Task: estimate the r2SCAN+rVV10 result for orthorhombic Ca3Sb4 (space group No. 63).
Answer: DOS at EF with SOC 0.40 per eV per atom

Task: estimate the r2SCAN+U+rVV10 result for triclinic KCu2TcBr8 (space group No. 2).
Answer: main component Vzz of the EFG tensor at K -1.83 ×10²¹ V/m², quadrupole asymmetry parameter for potassium 0.10, modulus of the potassium nuclear quadrupole coupling e²Qq/h 2.67 MHz, highest K NQR frequency 1.34 MHz, main component Vzz of the EFG tensor at Cu -5.56 ×10²¹ V/m² and quadrupole asymmetry parameter for copper 0.77

Q: What does DFT-r2SCAN give for tetragonal Hf2PdAl8 (space group No. 123)?
A: The minimum palladium–aluminum bond distance d_min is 2.52 angstrom, the shortest Al–Al distance is 2.84 angstrom and the minimum hafnium–aluminum bond distance d_min is 2.86 angstrom.

Task: estimate the r2SCAN+U result for NiSO4 (space group Pnma).
Answer: minimum sulfur–oxygen bond distance d_min 1.46 angstrom and minimum nickel–oxygen bond distance d_min 1.98 angstrom